Q: What does DFT (LDA) give for the (11-20) face of hexagonal SnAgAu2 [P-6m2, hexagonal] (4.2 Å film)?
A: The work function φ is 4.65 eV.

Task: estimate the rev-vdW-DF2 result for a free-standing 2D crystal of monoclinic SnGeBi4Te8 [C2/m, monoclinic] (1 layer).
Answer: directionally averaged hole effective mass (harmonic mean) 0.632 m_e

In experiments on KH2N (P21/m), the formation enthalpy is -128.9 kJ/mol (single crystal, 298 K).
Q: What does DFT-r2SCAN give for KH2N [P42/ncm]?
A: The E_form is -0.43 eV atom⁻¹.

Q: What does PET-OMAD-S (machine-learned potential) give for Ti2Sn2S7Se [Cm] (remark: doubtful: it includes the strain energy of another functional's geometry)?
A: The E_form is -0.81 eV atom⁻¹.

Task: estimate the DFT-HSE06 result for the (0 1 0) face of orthorhombic TiGeO4 [Cmmm, orthorhombic] (16.3 Å film).
Answer: VBM depth below vacuum 8.74 eV

Q: What does SevenNet-0+D3(BJ) (machine-learned potential) give for Sb2AsPO8 [Pm]?
A: The E_form is -1.64 eV atom⁻¹.

Q: What does HSE03 give for rhombohedral SnPbI6 [R3, rhombohedral]?
A: The computed band gap is 1.09 eV.

Task: estimate the optB88-vdW result for the (1 0 0) face of orthorhombic Nb2AsP [Pmm2, orthorhombic] (15.2 Å film) (remark: doubtful: it includes the strain energy of another functional's geometry).
Answer: surface energy γ 2.41 J m-2

Task: estimate the DFT (LDA) result for α-titanium nitride bromide [Pmmn, orthorhombic].
Answer: computed band gap 0.45 eV

Q: What does DFT (LDA) give for C substituting for N (next to 3 Ga and 1 In) in In2GaAl2N5 [R3m] (1 in 15) (remark: doubtful: it includes the strain energy of another functional's geometry)?
A: The energy of substitution is 4.06 eV.

Q: What does DFT-PBEsol give for MgZnCd2O4 [Amm2]?
A: The volume is 13.9 Å³/atom.

Q: What does DFT-PBE give for monoclinic MgGe2O5 [Pc, monoclinic]?
A: The E_form is -1.87 eV atom⁻¹.

Q: What does GFN1-xTB (tight binding) give for monoclinic Si7Ge2C2Sn3 [Cm, monoclinic]?
A: The frequency of the highest optical mode at Γ in the computed cell is 763.2 cm^-1.

Q: What does DFT-PBE give for Al replacing Pb in antifluorite dimagnesium plumbide (25% Al)?
A: The density of electronic states g(E) within roughly 0.4 eV on either side of the Fermi level is 0.277 states/eV per atom.

Task: estimate the PBEsol+D3(BJ) result for a free-standing 2D crystal of BiSb3Se3Te3 (remark: doubtful).
Answer: conduction band minimum below the vacuum level 4.77 eV

Task: estimate the DFT (LDA) result for a neutral Zn antisite on the Sc site in orthorhombic AlZnScO4 [Imma, orthorhombic] (28-atom cell).
Answer: total spin magnetic moment of the cell 0.989 Bohr magnetons and maximum site-projected spin moment 0.136 Bohr magnetons

Q: What does PBE+D3(BJ) give for wurtzite-derived zinc silicon nitride (remark: doubtful: it includes the strain energy of another functional's geometry)?
A: The E_form is -0.91 eV atom⁻¹.

Q: What does DFT-PBEsol give for a free-standing 2D crystal of monoclinic SnTaS4 [P2/m, monoclinic] (2 layers)?
A: The density of electronic states g(E) within roughly 0.2 eV on either side of the Fermi level is 0.402 states/eV per atom.

Q: What does WC give for orthorhombic Ca2BaAs2 [Cmc2_1, orthorhombic]?
A: The electron effective mass m* is 0.32 m_e.

Task: estimate the MACE-MPA-0 (machine-learned potential) result for orthorhombic VNbTi2O8 [C222, orthorhombic].
Answer: frequency of the highest optical mode at Γ in the computed cell 769.3 cm^-1 and TiVO4–TiNbO4 mixing energy (P21 endmembers as reference) -66.87 meV atom⁻¹

Q: What does DFT-PBEsol give for the (0 0 1) face of huebnerite manganese tungsten oxide (7.5 Å film)?
A: The conduction band minimum below the vacuum level is 4.55 eV.

Task: estimate the DFT-PBE result for the (010) surface of Al5PAs3Sb [Imm2] (8.2 Å film).
Answer: avg. NN distance rNN 2.454 angstrom, distance between the top and bottom atomic planes of the slab 6.878 angstrom and minimum interatomic distance 2.354 angstrom

Task: estimate the HSE06@PBE result for the (1 1 0) face of cubic boron monoarsenide [F-43m, cubic] (20.4 Å film).
Answer: conduction band minimum below the vacuum level 4.34 eV

Task: estimate the DFT-PBE result for monoclinic InSc5N6 [C2/m, monoclinic].
Answer: E_form -1.52 eV atom⁻¹

Q: What does DFT-PBEsol give for LaTeF [P4/nmm]?
A: The E_form is -2.73 eV atom⁻¹.

Task: estimate the DFT-r2SCAN result for orthorhombic Sn4Ni [Ccce, orthorhombic] (remark: doubtful: this method may have relaxed the cell to another structure than the given one).
Answer: density of electronic states g(E) within roughly 0.4 eV on either side of the Fermi level 0.414 states/eV per atom

Task: estimate the DFT (LDA) result for the (11-20) face of rhombohedral Bi2AlIn [R-3m, rhombohedral] (6.4 Å film).
Answer: density of electronic states g(E) within roughly 0.2 eV on either side of the Fermi level 0.768 states/eV per atom

Task: estimate the DFT-PBEsol result for orthorhombic VNbTa2O8 [C222, orthorhombic].
Answer: density ρ 6.916 g cm⁻³, avg. NN distance rNN 1.993 angstrom, length of lattice vector a 5.555 angstrom, unit cell dimension b 9.859 angstrom, unit-cell edge length c 5.557 angstrom and mean separation ⟨d⟩ between niobium and its 6 closest neighbors 2.032 angstrom

Task: estimate the r2SCAN+rVV10+SOC result for a free-standing 2D crystal of monoclinic PtSnS4 [P2/m, monoclinic] (3 layers).
Answer: electron effective mass m* 0.66 m_e

Task: estimate the SevenNet-l3i5 (machine-learned potential) result for the (11-20) face of rhombohedral Si2CGe [R3m, rhombohedral] (6.8 Å film).
Answer: surface energy γ 0.76 J m-2

Q: What does DFT-PBEsol give for rhombohedral Zn6S4TeSe [R3, rhombohedral]?
A: The length of lattice vector a is 6.754 angstrom and the unit-cell edge length c is 19.22 angstrom.

Task: estimate the DFT-HSE06 result for a neutral missing P atom in tetragonal Al2AsP [P-4m2, tetragonal] (64-atom cell).
Answer: computed largest gap near EF 1.695 eV, computed E_LUMO − E_HOMO 0.053 eV, total spin magnetic moment of the cell 1 Bohr magnetons and maximum site-projected spin moment 0.005 Bohr magnetons